formula & system & method & H vibrational frequency (lower of two transverse modes, frozen lattice) [1/cm] & higher of the two H vibrational frequencies perpendicular to the path (host atoms fixed) [1/cm] \\
\hline
transition state for H diffusion into Al-terminated NiAl(100) & Γ_H = 10.6 nm⁻² (7 atoms per cell), only the most weakly bound adatom displaced, between the most stable site 0–2.15 Å deep and the most stable site 2.15–4.3 Å deep & rev-vdW-DF2 & 1471 & 1520 \\
transition state for diffusion of H into the Si-terminated hexagonal MoSi2(10-11) surface & H coverage 1.4 atoms/nm², between the most stable surface site and the most stable subsurface site up to 2.15 Å deep & rev-vdW-DF2 & 509 & 1032 \\